crystal; symmetry; functional; density ρ [g cm⁻³]; energy above the lowest-energy combination of other phases [meV atom⁻¹]; crystal binding energy relative to isolated atoms [eV per atom]; D(E_F) [per eV per atom]
trigonal PtTe5; No. 164; DFT (r2SCAN); 7.37; 64; 2.99; 0.03